Simulation summary

Calculations on one impact of a neutral 25 eV Ar atom on (110) face of silicon with one hydrogen atom bonded to each outermost atom (incident along the normal, on a line that passes 1.30 Å from H 1.2 Å above the top and 1.31 Å from Si at the top, slab at 0 K, depths below the host's highest atom, negative above it) with r2SCAN molecular dynamics (remark: one trajectory, not a mean) yield an increase in potential energy at t = 365.3 fs of 12.13 eV and an increase in potential energy at t = 406.2 fs of 12.03 eV.